Calculated properties

[r2SCAN] Y2Ni2Pt (Immm): reflection dip wavelength λ_dip = 710 nm, dip reflectance = 52 %
[r2SCAN] NbRhPdCu (I-4m2): reflection dip wavelength λ_dip = 510 nm, dip reflectance = 53 %
[r2SCAN] Ba2Mg4GaGe3 (P-4m2): reflection dip wavelength λ_dip = 620 nm, dip reflectance = 36 %
[r2SCAN] YCu2 (P6/mmm): reflection dip wavelength λ_dip = 480 nm, dip reflectance = 40 %
[r2SCAN] Cu6Zn5In (Cmmm): reflection dip wavelength λ_dip = 580 nm, dip reflectance = 43 %
[r2SCAN] TaFe2Ru (F-43m): reflection dip wavelength λ_dip = 540 nm, dip reflectance = 53 %
[r2SCAN] TlSr4Al2O9 (I4/mmm): reflection dip wavelength λ_dip = 540 nm, dip reflectance = 7 %
[r2SCAN] BaCaLa2Rh (P4/mmm): reflection dip wavelength λ_dip = 390 nm, dip reflectance = 43 %
[r2SCAN] Ca4YAu5 (P4/mmm): reflection dip wavelength λ_dip = 520 nm, dip reflectance = 31 %
[r2SCAN] Ca2Ni3Sn (R-3m): reflection dip wavelength λ_dip = 440 nm, dip reflectance = 37 %
[r2SCAN] Sc2Mg2Ag3Zn (P-4m2): reflection dip wavelength λ_dip = 460 nm, dip reflectance = 40 %
[r2SCAN] Y2Mg3Cu9 (C222): reflection dip wavelength λ_dip = 470 nm, dip reflectance = 51 %